Computed values

K$_7$LaIrTa$_7$O$_{24}$ [F222] was studied in DFT (r2SCAN), where its incompressibility equals 198 GPa.
A (100)-oriented surface of ZnGaAlTeSe$_3$ [P1] was studied in r2SCAN+rVV10 (remark: may be polar), where its surface energy γ equals 0.57 J/m^2.
Within DFT (r2SCAN), Cs2Cd2O3 [C2/m] is found to have a volume of 21.5 Å3/atom.
Within hybrid DFT (HSE06), MgAl$_4$SiAs$_6$ [P$\bar{4}$2$_1$m] is found to have a calculated E$_g$^dir of 2.02 eV and a calculated band gap with SOC of 1.94 eV.
Li$_3$Ca$_2$PN$_4$ [P$\bar{3}$m1] was studied in DFT (r2SCAN), where its net magnetization equals 0.00 μ_B/atom.
Within r2SCAN+rVV10, Zn$_3$Se$_2$S [Imm2] is found to have an E$_{form}$ of -0.87 eV atom⁻¹.
Within r2SCAN+rVV10, a (100)-oriented surface of Sr$_3$SiO$_5$ [P4/ncc] is found to have an IP of 3.61 eV.
The (110) surface of CaPb3 [Pm-3m] was studied in DFT (r2SCAN), where its work function Φ equals 3.61 eV.